r2SCAN+rVV10 gives a Fe3SiZr2(10-10) slab (P6_3/mmc, hexagonal) (d_slab = 12.8 Å) a density of states within about 0.2 eV of the Fermi level of 0.564 states/eV per atom, a spin polarisation near the Fermi level of -7.08 % and a largest spin moment on one atom of 2.966 μB.

MS0 gives I substituting for S (site 3 of 4) in TiMoS2Se2 (Pm) (25% I) a density of states within about 0.4 eV of the Fermi level of 0.549 states/eV per atom.

SOGGA predicts that a Sn-on-Al substitution in ordered In0.75Al0.25P0.25As0.75 (Pm, monoclinic) (1/4 substitution) (remark: doubtful: it includes the strain energy of another functional's geometry) has a substitution energy of 1.07 eV.

DFT-LDA predicts that a lead dioxide(100) slab (C2/m, monoclinic) (d_slab = 7.8 Å) has an electron affinity of 7.27 eV.

DFT (PBEsol) gives a Pb-on-Si substitution (4-fold site) in La2Rh4Si3Ti (C222, orthorhombic) (1/9 substitution) a substitution energy of 1.66 eV.

r2SCAN meta-GGA gives a Si-on-Ga substitution in AuGa2Pt (P-3m1, trigonal) (doped with 5.56% silicon) a lattice constant a of 3.909 Å, a lattice constant c of 5.388 Å, a mean distance from the doped site to its 6 nearest neighbours of 2.519 Å and a change in volume per atom of -0.344 %.

HISS predicts that a Si-on-Sn substitution in ordered Mg1.5Cd0.5SnO4 (C2/m, monoclinic) (1/4 substitution) has a calculated widest gap near the Fermi level of 4.136 eV and a calculated gap between filled and empty levels of 4.136 eV.

r2SCAN meta-GGA predicts that Ag2HgS4Si (Pmn2_1, orthorhombic) has a median energy of the optical transitions of 5.568 eV.

EAM (force field) gives AuCu4 (I4/mmm) (remark: doubtful: it relaxed to a cell whose proportions differ from the given one's by over 8%) a bulk modulus of 173 GPa.

r2SCAN+rVV10 predicts that the (110) surface of Zr2Ti2CrN5 (I4/mmm) (4.4 Å film) (remark: doubtful: it includes the strain energy of another functional's geometry) has a surface energy of 1.66 J/m².

r2SCAN+D3(BJ) predicts that a two-dimensional structure of PtS6SnTi (R3, rhombohedral) (thickness 1 layer) has a cleavage energy of 0.34 J/m².

DFT (PBEsol) gives a (110) film of PtCuAl (about 8 Å thick, with Co for the outermost Cu) a density of states within about 0.2 eV of the Fermi level of 0.868 states/eV per atom, a spin polarisation near the Fermi level of -49.74 % and a largest spin moment on one atom of 1.672 μB.

revPBE0 predicts that an Al-on-Mo substitution in tetragonal strontium molybdate (1/4 substitution) has a calculated widest gap near the Fermi level of 2.189 eV, a calculated gap between filled and empty levels of 1.739 eV, a net spin moment of the cell of 3 μB and a largest spin moment on one atom of 0.607 μB.

r2SCAN meta-GGA gives a neutral P vacancy defect in Ga2NP (P-4m2, tetragonal) (cell size N_atoms = 32) a calculated gap between filled and empty levels of 0.000 eV.

r2SCAN meta-GGA gives C2NbV2 (R-3m, rhombohedral) a lattice constant a of 3.022 Å and a lattice constant c of 21.10 Å.

r2SCAN meta-GGA gives a Hf2O8TiW(010) slab (Imm2, orthorhombic) (d_slab = 10.1 Å) a mean distance to the nearest neighbour of 1.957 Å, a distance between the film's outermost nuclei of 9.277 Å and a shortest distance between two atoms of 1.817 Å.